A $\mathrm{Bi_{Ge}}$ center in ordered Sn$_{0.5}$Ge$_{0.5}$O$_2$ (Cmmm, #65) (1 of 4 replaced) was studied in PBE+D3, where its computed width of the largest electronic gap close to E$_F$ equals 0.418 eV and its computed electronic gap between occupied and empty levels equals 0.000 eV. Within DFT (LDA), a $\mathrm{V_{Si}}^{×}$ center in Ge$_2$SiN$_4$ (I-42d, #122) (supercell of 28 atoms) is found to have a computed width of the largest electronic gap close to E$_F$ of 1.680 eV and a computed electronic gap between occupied and empty levels of 0.000 eV.